DFT results

Crystal & Space group & Functional & Result \\
\hline
CsSb5Te8 & C2/m & r²SCAN+rVV10 & formation energy -0.3 eV/atom \\
ordered InI0.5Br0.5 & Pmma & HSE06 & calculated smallest direct band-gap energy Eg,dir 1.57 eV \\